First-principles data

Mo2NbTaP4 in Pmm2, orthorhombic | PBEsol (remark: without LO-TO splitting) | ω_max(Γ): 438 cm-1
AlGa2Ca4 in R-3m, rhombohedral | HSE06 | DOS within ~0.2 eV of E_F: 0.353 states/eV per atom
In2C3N6 in C2/m, on the lattice of Y2C3N6 | DD-RSH-CAM+SOC | calculated bandgap energy: 1.99 eV
Cd2HfSnO6 in R3 | PBEsol | Voigt–Reuss–Hill shear modulus: 75.76 GPa | isotropic Young's modulus in the Voigt–Reuss–Hill (VRH) scheme: 198.9 GPa | highest zone-center phonon frequency of the computed cell: 725.7 cm-1 | energy of mixing ΔE_mix (reference states: CdSnO3 and CdHfO3, both in space group R3c): -4.227 meV per atom | VRH Poisson's ratio: 0.312 | longitudinal wave velocity of the polycrystalline aggregate: 5.821 km s⁻¹
CoAgCuBr4 in I-4, tetragonal | PBE0 | cell volume per atom: 29.4 A^3/atom
K2PdS2 in Cmc21 | r2SCAN | lattice parameter a: 3.625 Å | b-axis length: 11.57 Å | c-axis lattice parameter: 11.88 Å | ρ_calc: 3.317 g/cm3 | nearest-neighbor distance averaged over all atoms: 2.701 Å
PbFe3Ge2 in P-6m2, hexagonal | PBEsol | cell volume per atom: 15.5 A^3/atom
VZnAgO4 in I-4, tetragonal | HSE06 | lowest Γ-point phonon frequency excluding acoustic modes (imaginary reported as negative): 60.84 cm-1
Y2C in P63/mmc, hexagonal | WC (remark: doubtful: it includes the strain energy of another functional's geometry) | relative energy vs. the R-3m polymorph: 35.89 meV per atom
InPd3Au2 in P-6m2, hexagonal | r2SCAN | cell volume per atom: 17.1 A^3/atom
Zn3K6O in C2/m, monoclinic, on the lattice of K6Hg3O | PBEsol | nearest-neighbor distance averaged over all atoms: 2.555 Å | average distance from the Zn site to its first coordination shell: 2.462 Å
Tl2PdF3Br in Amm2 | r2SCAN | highest zone-center phonon frequency of the computed cell: 494.4 cm-1
SnHf2GeO8 in I-4m2, tetragonal | PBEsol | static dielectric constant ε_0: 21.1
LiIr2Y2 in Immm, orthorhombic | r2SCAN | ρ(300 K): 17.9 micro-ohm cm
PbSn2Pt3 in R32, rhombohedral | MACE-MPA-0 (machine-learned potential) | K_0: 109 GPa
GaSb-I | PBEsol (remark: doubtful: the gap is so narrow that the bands may be crossed or inverted) | calculated lowest direct bandgap: 0.024 eV [observed: band gap = 0.75 eV (zincblende, 300 K)]